Calculated properties

At the r2SCAN meta-GGA level, Cd$_2$S$_2$Se$_2$Sn (Fmm2) shows a ρ of 4.732 g/cm³, a mean nearest-neighbour (NN) spacing of 2.490 Å, a cell length a of 8.404 Å, a b of 8.604 Å, a cell length c of 10.98 Å and an average bond length from Se to its 3 closest atoms of 2.619 Å.
According to r²SCAN+SOC, MoTi (I4/mmm) has a N(E) within ~0.2 eV of E$_F$ of 1.269 states/eV per atom.
According to PET-OMat-S (machine-learned potential), Cu$_2$NiPt (I4/mmm) has a ΔH$_f$ of -0.1 eV per atom.
At the BEEF-vdW level, Al$_3$GaP$_3$Sb (Amm2) shows a mean atomic volume of 23 Å³ per atom.
According to HSE06 hybrid DFT, AlTa$_2$ (I4/mmm) has a ΔH$_f$ of -0.2 eV per atom. In experiments on AlTa2 (P42/mnm), the formation enthalpy is -34.2 kJ/mol (298 K, Knudsen effusion mass spectrometry).
According to DFT (PBEsol), Ga2Al4N3As3 (Cm) (+0.8% uniaxial strain along [100]) has a N(E) within ~0.4 eV of E$_F$ of 0.089 states/eV per atom, an E(ε) − E(0) of 0.325 meV/atom and a uniaxial tensile stress (negative in compression) of 0.762 GPa.
According to r²SCAN-L, CaRu2P2 (Fmmm) has a N(E) within ~0.4 eV of E$_F$ of 0.316 states/eV per atom.
According to r²SCAN+SOC, Ti2HfMo2 (R-3m) has a mean atomic volume of 17 Å³ per atom.